## thermal ALD Rh on Rh(111), pulse sequence [RhCl(CO)2]2 → (CH3)3CNH2, doses: 10 Pa for 2 s then 100 Pa for 10 s, with 5 s purges
a mean-field microkinetic model on r2SCAN+rVV10//rev-vdW-DF2 (worse than guessing on published processes) results
remark: this model missed its lab check; the model has no sink for the precursor's carbon, so any that stays limits growth; the slab's lower magnetic state isn't used; unlimited, CVD-like growth from an endless supply of gas
net areal density of Rh atoms added per cycle at 400 °C: 14 atoms/nm²

## thermal ALD of RhSi on Si-terminated MnP-type RhSi(011) (axes b < a < c) from Rh(acac)(CO)2, then Si3H8, doses: 10 Pa for 2 s then 100 Pa for 10 s, with 5 s purges, acac: acetylacetonate
a mean-field microkinetic model on optB88-vdW//rev-vdW-DF2 (worse than guessing on published processes) results
remark: this model missed its lab check; growth from the precursor alone may be false; the precursor already loosens a ligand as it lands; the model has no sink for the precursor's carbon, so any that stays limits growth; saturation is unsure, as dense layers rebuild the surface; no growth of RhSi, with solid SiO2 favoured; that may be false, as this functional puts deposition too far uphill; not yet steady
net areal density of Rh atoms added per cycle at 400 °C: 0.00 atoms/nm²
net areal density of Si atoms added per cycle at 400 °C: 0.00 atoms/nm²